Simulation summary

At the r²SCAN+rVV10 level, Au replacing Ta (Au_Ta) in cubic Laves phase Cr2Ta (1 in 8) shows a substitution energy of 1.22 eV. At the HSE12 level, ZnBeTe2 in Pna21, #33 shows a calculated smallest direct gap of 2.993 eV and a hole mass (harmonic mean over directions) of 0.332 m_e. At the r²SCAN level, Zr5Te4(101) in I4/m, #87 (3.6 Å film) shows a density of states within about 0.2 eV of the Fermi level of 0.734 states/eV per atom. According to GGA-PBEsol, Ni3Pt2Co2 in I4/mmm, #139 has an energy of formation of 0.03 eV/atom.